Computed values

Formula & System & Functional & Remark & Result \\
\hline
OH-terminated amorphous SiO₂ (4.1 OH nm⁻²) & surface O atom (bonded to Si, and to Ta of the adsorbate; 0.4 Å below the adsorbate-free surface's top heavy atom; one of 3 alike) beside the adsorbed product of the step O-H* + (O)2TaCl3* → (O)3TaCl2* + HCl (earlier: TaCl5 binds at O-H and loses Cl as HCl, then the grafted group loses Cl as HCl to another O-H), surface concentration Γ = 0.69 nm⁻² & r2SCAN ΔSCF on r2SCAN+rVV10 geometries & its lab check passed, but had no case like this; one small patch, and a learned potential made the glass; the surface is metastable, as it has a lower form; the product may have lower forms & O 1s BE (vs. E_vac of the adsorbate-free surface, one-point calibration to experiment) 537.79 eV; ΔBE(O 1s) vs. the substrate peak -0.42 eV; O 1s core-level shift excluding final-state screening, relative to the same line of the substrate 0.29 eV; final-state (screening) contribution to the O 1s binding energy shift from the substrate line -0.71 eV \\
OH-terminated amorphous InGaZnO₄ (6.9 OH nm⁻²) & surface O atom (bonded to H and Ga, and to Hf of the adsorbate; 0.7 Å below the adsorbate-free surface's top heavy atom) beside intact adsorbed HfCl4, surface concentration Γ = 0.86 nm⁻² & HSE06 ΔSCF on r2SCAN+rVV10 geometries & its lab check passed, but had no case like this; one small patch, and a learned potential made the glass; the surface is metastable, as it has a lower form; a bond of the surface opens & O 1s BE (vs. E_vac of the adsorbate-free surface, one-point calibration to experiment) 536.85 eV; ΔBE(O 1s) vs. the substrate peak 2.31 eV \\
bare Si(100), with buckled dimers (p(2×2)) & O atom (in C2F3O2; bonded to C, and to Si of the surface; one of 2 alike) of reacted CF3COOH (split into C2F3O2 (on Si) and H (on Si)), coverage 0.85 per nm² & PBEsol ΔSCF on r2SCAN+rVV10 geometries & other products may be lower & O 1s BE (vs. E_vac of the adsorbate-free surface, one-point calibration to experiment) 536.35 eV \\
OH-terminated amorphous Al₂O₃ (7.2 OH nm⁻²) & O atom (bonded to C, and to Al of the surface) of intact adsorbed acetic acid, surface concentration Γ = 0.90 nm⁻² & PBEsol ΔSCF on r2SCAN+rVV10 geometries & one small patch, and a learned potential made the glass; the surface is metastable, as it has a lower form & O 1s BE (vs. E_vac of the adsorbate-free surface, one-point calibration to experiment) 538.13 eV; ΔBE(O 1s) vs. the substrate peak 2.09 eV \\
HfO₂(001) (monoclinic, aminated, 3.8 bridging NH₂ + 3.8 bridging OH per nm²) & surface O atom (bonded to H and 2 Hf, and to Hf of the adsorbate; donating an H bond to O; 0.9 Å below the adsorbate-free surface's top heavy atom) beside the adsorbed product of the step N-H* + HfCl4 → N-HfCl3* + HCl, surface concentration Γ = 0.95 nm⁻² & r2SCAN ΔSCF on r2SCAN+rVV10 geometries & its lab check passed, but had no case like this; the surface is metastable, as it has a lower form; the product may have lower forms & O 1s BE (vs. E_vac of the adsorbate-free surface, one-point calibration to experiment) 536.44 eV; ΔBE(O 1s) vs. the substrate peak 1.73 eV; O 1s core-level shift excluding final-state screening, relative to the same line of the substrate 0.97 eV; final-state (screening) contribution to the O 1s binding energy shift from the substrate line 0.76 eV \\
clean TiN(100) & O atom (bonded to H and C, and to Ti of the surface; donating an H bond to N) of intact adsorbed BuOH, surface concentration Γ = 0.86 nm⁻² & RPBE ΔSCF on r2SCAN+rVV10 geometries & its lab check passed, but had no case like this; the hole is probably overscreened in this small cell & binding energy Eb of the oxygen 1s level with respect to the Fermi energy after calibration to one experimental line 534.16 eV \\
bare AlN(10-10) & O atom (in ClMoO2; bonded to Mo, and to Al of the surface) of reacted MoO2Cl2 (split into ClMoO2 (on Al and N) and Cl (on Al)), coverage 1.08 per nm² & PBEsol ΔSCF on r2SCAN+rVV10 geometries & its lab check passed, but had no case like this; other products may be lower & O 1s BE (vs. E_vac of the adsorbate-free surface, one-point calibration to experiment) 535.34 eV \\
clean MgO(100) & surface O atom (bonded to 4 Mg, and to Hf of the adsorbate; 0.5 Å above the adsorbate-free surface's top heavy atom) beside intact adsorbed HfCl4, surface concentration Γ = 0.71 nm⁻² & HSE06 ΔSCF on r2SCAN+rVV10 geometries & its lab check passed, but had no case like this; a bond of the surface opens & O 1s BE (vs. E_vac of the adsorbate-free surface, one-point calibration to experiment) 535.61 eV; ΔBE(O 1s) vs. the substrate peak 1.91 eV \\
hydroxylated wurtzite ZnO(0001), with 5.6 bridging OH per nm² & surface O atom (bonded to 2 H and Zn; donating 2 H bonds to O; 0.5 Å above the adsorbate-free surface's top heavy atom) beside reacted acetic acid (split into C2H3O2 (on Zn) and H (on O)), coverage 0.92 per nm² & HSE06 ΔSCF on r2SCAN+rVV10 geometries & the slab has an unscreened polarization field; the slab's own field lowers the top's lines by roughly 0.2 eV against the substrate's; other products may be lower & O 1s BE (vs. E_vac of the adsorbate-free surface, one-point calibration to experiment) 536.30 eV; ΔBE(O 1s) vs. the substrate peak 3.19 eV \\
Ir(111), with a quarter layer of O in fcc hollows (2×2) & surface O atom (bonded to Ir, and to Si of the adsorbate; 0.9 Å above the adsorbate-free surface's top heavy atom) beside reacted SiH(NMe2)3 (rearranged), coverage 0.98 per nm² & PBEsol ΔSCF on r2SCAN+rVV10 geometries & its lab check passed, but had no case like this; other products may be lower & binding energy Eb of the oxygen 1s level with respect to the Fermi energy after calibration to one experimental line 530.39 eV \\
monoclinic HfO₂(010) slab contacted on both sides by TiN(001), with a surplus of 7.5 O atoms nm⁻² & O atom (bonded to 3 Hf at 2.07 to 2.23 Å and 1 La at 2.30 Å; bonded to the added La; 4.8 Å into the monoclinic HfO2(010) from the electrode's outer plane) at La on Hf's site (3.0 Å into the monoclinic HfO2(010) from the electrode's outer plane) in a stack & LAK ΔSCF on r2SCAN geometries & atoms' shifts narrowly missed their lab check; one small model of the interface; includes a wider rearrangement of the stack; the oxide's binding energies are probably too high & binding energy of the oxygen 1s core level from the Fermi energy, calibrated using one experimental line 530.18 eV \\
bare bixbyite In2O3(111) & O atom (in ClMoO2; bonded to Mo, and to In of the surface; one of 2 alike) of reacted MoO2Cl2 (split into ClMoO2 (on In and O) and Cl (on In)), coverage 0.56 per nm² & PBEsol ΔSCF on r2SCAN+rVV10 geometries & its lab check passed, but had no case like this; other products may be lower & O 1s BE (vs. E_vac of the adsorbate-free surface, one-point calibration to experiment) 536.51 eV; ΔBE(O 1s) vs. the substrate peak 1.40 eV \\